Simulation summary

r2SCAN run on PbSnSSe (Cm), (010) surface, 12.6 Å film finished: ionization energy = 4.81 eV
PBEsol run on intermetallic Pu₂Pd₂In (#127), (100) face, thickness t = 7.4 Å (remark: not the ground state) finished: surface energy = 1.38 J/m2
r2SCAN+rVV10 run on tantalum tungsten selenide TaWSe₄ (#51), freestanding sheet, 1 monolayer finished: density of states within about 0.2 eV of the Fermi level = 0.454 states/eV per atom
r2SCAN run on CaIrP (P213) finished: lattice constant a = 6.183 Å
PBEsol run on CuO₂Br (#166), (112̄0) face, thickness t = 4.7 Å finished: net moment = 0.08 μB/atom
HSE06+D3(BJ) run on Nb₂PdSe₅S (#8) finished: calculated band gap = 0.00 eV
r2SCAN run on intermetallic Ir₄Zn₅ (#139), (110) face, thickness t = 5.6 Å finished: surface energy = 2.43 J/m2
LDA run on ordered In₀.₂Al₀.₈P₀.₂As₀.₈ (#160), Se_{As} (site 3 of 4), substitution level 1/16 finished: calculated widest gap near the Fermi level = 0.639 eV, calculated gap between filled and empty levels = 0.000 eV
PBEsol run on Fe2P-type Pt₂Ge (#189) finished: lattice constant a = 6.783 Å, lattice constant c = 3.435 Å; vs experimental value: a = 6.67, c = 3.52 Å (C22)
r2SCAN run on ZnAlNO (Pmc21), Cl substituting for O, 1 in 8 (remark: doubtful) finished: substitution energy = 5.40 eV
HSE06 run on intermetallic CaNi₂Ga₂ (#139) (remark: doubtful: it includes the strain energy of another functional's geometry) finished: energy of formation = -0.37 eV/atom
HSE06 run on intermetallic RhCu₅, (010)-oriented film, t ≈ 7 Å, outermost Cu atoms replaced with Pt finished: calculated band gap = 0.00 eV